DFT results

- copper indium gallium selenide (Cu3In2GaSe6) (space group C2), Mn substituting for Cu (site 2 of 4), 1/6 substitution: DFT-PBEsol substitution energy 0.92 eV
- palladium indium germanide (Pd7InGe2) (space group Fmmm), As substituting for Ge, 1/6 substitution: PET-MAD-S 1.6 (machine-learned potential) substitution energy 0.20 eV
- Y3Ag3Ga8 (space group C2/m), Sc substituting for Y (17-fold site), 1 in 6: r²SCAN-L (remark: doubtful: it includes the strain energy of another functional's geometry) substitution energy 0.59 eV
- PbSn3Te4 (space group Cmmm), Sb substituting for Te (next to 2 Pb and 4 Sn), 1 in 16: SOGGA substitution energy 0.74 eV
- UNi4In intermetallic (space group F-43m), Pb substituting for In, 1/4 substitution: DFT (LDA) (remark: doubtful: it includes the strain energy of another functional's geometry) substitution energy 0.91 eV
- α-plumbic oxide (space group Pbcn), In substituting for Pb, 1/8 substitution: DFT-HSE06 (remark: doubtful: it includes the strain energy of another functional's geometry) substitution energy -0.18 eV
- Ti2ZnN MAX phase, vanadium substituting for Ti, 1/16 substitution: BEEF-vdW (remark: doubtful: it includes the strain energy of another functional's geometry) substitution energy 0.76 eV
- wolframite indium orthotantalate, Pd substituting for Ta, 1/4 substitution: MS-B86bl (remark: doubtful: it includes the strain energy of another functional's geometry) substitution energy 10.05 eV
- Cd6ZnS7 (space group F222), Hg substituting for Cd (site 1 of 3), 1 in 12: SevenNet-0+D3(BJ) (machine-learned potential) substitution energy 0.99 eV
- La3Pt8Ni intermetallic (space group R-3m), Y substituting for La (20-fold site), 1/12 substitution: DFT-PBEsol substitution energy 0.43 eV
- K1 La1 Na1 Nb1 O5 (space group P4/nmm), Hf substituting for Nb, 1/4 substitution: DFT-r2SCAN (remark: doubtful) substitution energy 1.44 eV
- As2 Ga2 In5 P5 (space group Imm2), Sb substituting for As (next to 4 In), 1/4 substitution: PBEsol+D3(BJ) (remark: doubtful: it includes the strain energy of another functional's geometry) substitution energy 0.64 eV
- SrZn5 intermetallic (space group P6/mmm), Pd substituting for Zn (6-fold site), 1/30 substitution: r²SCAN+SOC substitution energy -0.80 eV
- C1 Sb1 Ti6 (space group R-3), Pb substituting for Sb, 1/4 substitution: r²SCAN+SOC (remark: doubtful: it includes the strain energy of another functional's geometry) substitution energy 1.15 eV
- scandium zirconium nitride (ScZr4N4) (space group I4/m), C substituting for N, 1/16 substitution: DFT-PBEsol substitution energy 1.86 eV
- Th3P4-type trizirconium tetranitride, Y substituting for Zr, 1/12 substitution: WC (remark: doubtful: it includes the strain energy of another functional's geometry) substitution energy 1.29 eV